According to HSE06, rhombohedral CaGeF₆ in R3̄ has an elastic stiffness coefficient c33 of 38.86 GPa, an elastic stiffness coefficient c44 of 19.27 GPa, a Voigt-Reuss-Hill Poisson ratio ν_VRH of -0.018, a longitudinal sound speed in the polycrystalline material of 3.215 km/s, a polycrystalline shear wave velocity of 2.293 km/s and a Debye temperature from elastic constants of 292.2 K.
At the HSE06+D3(BJ) level, triclinic RhO₂F₆ in P1̄ shows a maximum site-projected spin moment of 1.465 μ_B.
At the r²SCAN level, hexagonal LaIrZn in P6̄m2 shows a density of electronic states g(E) within roughly 0.2 eV on either side of the Fermi level of 0.449 states/eV per atom and an average Fermi velocity of 4.416 10⁵ m/s.
At the HSE06 level, tetragonal Ti₂TaSi₂ in P4/mbm shows a bulk modulus of 181 GPa.
At the r²SCAN level, tetragonal NaAgAl₂S₄ in I4̄ (+2% biaxial strain in the (001) plane) shows a calculated E_g^dir of 3.126 eV.
At the PBEsol+DMFT level, tetragonal Hf₄PdHg in P4/mmm shows a largest local d moment surviving at long times in the paramagnet of 0.013 μ_B, a maximum equal-time d-shell moment of 0.794 μ_B and a quasiparticle mass renormalization of 1.004.
At the LDA (VWN) level, NbNi3 in Pmmn (+1.6% biaxial strain in the (010) plane, other dimensions held) shows a calculated VBM–CBM gap of 0.00 eV.
At the revTPSS level, tetragonal SrTiSb in I4/mmm (on the lattice of SrScSb) shows a magnetic moment per atom of 0.65 μB/atom.
At the r²SCAN level, HfMoSn2S8 in C2/m (-0.75% biaxial strain in the (010) plane) shows a unit-cell edge length a of 12.52 angstrom, a cell length b of 7.458 angstrom, a cell parameter along the c axis of 7.034 angstrom, a ρ of 4.647 g/cm^3, an average nearest-neighbor distance of 2.483 angstrom and a d_min(Sn–first shell) of 2.576 angstrom.
According to rev-vdW-DF2, cubic ZrCuPdAl in F4̄3m (on the lattice of ZrIrPdAl) has a density of electronic states g(E) within roughly 0.2 eV on either side of the Fermi level of 0.415 states/eV per atom and an average Fermi velocity of 4.447 10⁵ m/s.
According to GGA-PBEsol, monoclinic K₂InCl₅ in C2 has a static k value of 4.8.
According to HSE06, cubic titanium monoaluminide in Fd3̄m has a density of electronic states g(E) within roughly 0.2 eV on either side of the Fermi level of 0.583 states/eV per atom, a DOS spin polarization near E_F of -38.15 % and a maximum site-projected spin moment of 1.540 μ_B.
According to LDA (VWN), trigonal Mg₂Pd₃Sb in P3̄m1 has a density of electronic states g(E) within roughly 0.2 eV on either side of the Fermi level of 0.373 states/eV per atom.
According to GGA-PBEsol, triclinic Li₂TlBiI₄Br₂ in P1 has an enthalpy of formation of -1.05 eV atom⁻¹.
At the GGA-PBEsol level, tetragonal CoNi₂ in I4/mmm (-1% biaxial strain in the (001) plane) shows a density of electronic states g(E) within roughly 0.2 eV on either side of the Fermi level of 0.962 states/eV per atom, an average Fermi velocity of 3.490 10⁵ m/s, a DOS spin polarization near E_F of -68.28 %, a maximum site-projected spin moment of 1.728 μ_B, an elastic strain energy of 2.139 meV/atom and a mean in-plane stress σ_∥ (positive = tensile) of -3.551 GPa.
According to GGA-PBEsol, hexagonal ZrRh₂ in P6₃/mmc has a bulk modulus of 210 GPa.
According to optPBE-vdW, monoclinic SnSi₄Ge₂C in Cm (-4.5% biaxial strain in the (001) plane) has a cell volume per atom of 18.8 Å³/atom.
According to r²SCAN, Cu5Sn in R32 has a ρ of 9.196 g/cm^3, an average nearest-neighbor distance of 2.603 angstrom, a unit-cell edge length a of 4.593 angstrom, a cell parameter along the c axis of 12.94 angstrom and a mean distance between the copper site and the 12 closest atoms of 2.647 angstrom.
At the LDA level, rhombohedral diyttrium triselenide in R3̄c shows an electron effective mass of 0.86 mₑ.
At the SCAN+rVV10 level, monoclinic OsTlOCl₄ in C2/m (remark: doubtful: it includes the strain energy of another functional's geometry) shows an enthalpy of formation of -0.90 eV atom⁻¹.
At the vdW-DF-cx+U level, ErPdSb in F-43m shows a maximum site-projected spin moment of 2.984 μ_B.
At the PET-MAD-S 1.6+D3(BJ) (machine-learned potential) level, triclinic CsPbSe₃ in P1̄ shows an enthalpy of formation of -0.67 eV atom⁻¹.
According to PET-OMat-S (machine-learned potential), Al3TiRh4 in P4/mmm has an elastic stiffness coefficient c44 of 98.88 GPa, a Voigt-Reuss-Hill Poisson ratio ν_VRH of 0.329, a longitudinal sound speed in the polycrystalline material of 5.957 km/s, a polycrystalline shear wave velocity of 3.007 km/s and a Debye temperature from elastic constants of 417.3 K.
At the LDA level, tetragonal CaNiSi in P4/nmm shows a cell volume per atom of 17.4 Å³/atom.